DFT results

Calculations on Pt3Pd2 [P-3m1] with SevenNet-l3i5 (machine-learned potential) yield a formation enthalpy of -0.01 eV/atom. Calculations on trigonal CaMg2Se3 [P-3m1, no. 164] with DFT-r2SCAN yield a formation enthalpy of -1.73 eV/atom. With PET-MAD-S 1.6 (machine-learned potential), we obtain for tetragonal ordered LiIn0.5Al0.5S2 [I-42m, no. 121] a formation enthalpy of -1.33 eV/atom. With BEEF-vdW, we obtain for Ti4PtCu [P4/mmm] a formation enthalpy of -0.37 eV/atom. With optB88-vdW, we obtain for tetragonal Rh8PdPt [P4/m, no. 83] (remark: doubtful: it includes the strain energy of another functional's geometry) a formation enthalpy of 0.03 eV/atom. Calculations on monoclinic Fr2Ga2As2O [C2/m, no. 12] with BEEF-vdW yield a formation enthalpy of -0.80 eV/atom. Calculations on orthorhombic Nb2Ir3 [Immm, no. 71] with AM05 yield a formation enthalpy of -0.44 eV/atom. Calculations on monoclinic ordered Cs0.5K0.5HS [Pm, no. 6] with DFT-r2SCAN yield a formation enthalpy of -0.90 eV/atom. With DFT-PBEsol, we obtain for triclinic GePb3SiC4Sn [P1, no. 1] a formation enthalpy of 0.93 eV/atom. Calculations on tetragonal CaIr2SiGe [I4mm, no. 107] with DFT-PBEsol yield a formation enthalpy of -0.82 eV/atom. Calculations on BeHg2STe2 [P63mc] with PET-OMat-S+D3(BJ) (machine-learned potential) yield a formation enthalpy of -0.20 eV/atom. With BLYP, we obtain for orthorhombic LaRuNi [Imma, no. 74] (remark: doubtful: it includes the strain energy of another functional's geometry) a formation enthalpy of -0.26 eV/atom. Calculations on rhombohedral Y3N2 [R-3m, no. 166] with RPA@r²SCAN yield a formation enthalpy of -1.48 eV/atom. With MACE-MPA-0 (machine-learned potential), we obtain for rhombohedral MoAl4 [R-3m, no. 166] a formation enthalpy of -0.02 eV/atom. Calculations on monoclinic ordered NaHf0.5Zr1.5N3 [Cm, no. 8] with DFT-r2SCAN yield a formation enthalpy of -1.62 eV/atom. With DFT-PBEsol, we obtain for monoclinic CaRuCdH6 [Cm, no. 8] a formation enthalpy of -0.37 eV/atom. With DFT-PBEsol, we obtain for stannite-type Cu2ZnGeSe4 a formation enthalpy of -0.34 eV/atom. With DFT-r2SCAN, we obtain for cubic PtNiSi [F-43m, no. 216] a formation enthalpy of -0.63 eV/atom. Calculations on orthorhombic Li9BiSb2 [Immm, no. 71] with DFT-PBEsol yield a formation enthalpy of -0.62 eV/atom. Calculations on orthorhombic Cu2ZnGeTe2S2 [Fmm2, no. 42] with DFT-r2SCAN yield a formation enthalpy of -0.34 eV/atom. With SevenNet-0 (machine-learned potential), we obtain for rhombohedral Ti2AlC [R3m, no. 160] a formation enthalpy of -0.78 eV/atom. With DFT-PBEsol, we obtain for tetragonal WPdNi2 [I-4m2, no. 119] a formation enthalpy of -0.07 eV/atom. With TPSS, we obtain for tetragonal LuNiSiN [P4/nmm, no. 129] (remark: doubtful: it includes the strain energy of another functional's geometry) a formation enthalpy of -1.17 eV/atom. With DFT (LDA), we obtain for tetragonal Al4AsTe3 [I4/mmm, no. 139] a formation enthalpy of -0.24 eV/atom. With DFT-r2SCAN, we obtain for tetragonal Ca2Ir2GaSi [P4mm, no. 99] a formation enthalpy of -0.79 eV/atom. Calculations on cubic Zr3ZnC [Pm-3m, no. 221] with PET-MAD-S 1.6 (machine-learned potential) yield a formation enthalpy of -0.48 eV/atom. With DFT-r2SCAN, we obtain for tetragonal KNa2PO4 [I-42m, no. 121] a formation enthalpy of -2.43 eV/atom. With LAK, we obtain for cubic W3Cr [Pm-3n, no. 223] a formation enthalpy of 0.25 eV/atom. Calculations on TiPt3 [I4/mmm] with r²SCAN+D3(BJ) yield a formation enthalpy of -0.89 eV/atom. With DFT (LDA), we obtain for orthorhombic Li2MgCl2Br2 [Cmmm, no. 65] (remark: doubtful: it includes the strain energy of another functional's geometry) a formation enthalpy of -1.92 eV/atom. Calculations on NbCoSi [F-43m] with BEEF-vdW yield a formation enthalpy of -0.58 eV/atom. Calculations on Be3Zn2S5 [R3m] with PBEsol+D3(BJ) (remark: doubtful: it includes the strain energy of another functional's geometry) yield a formation enthalpy of -0.99 eV/atom.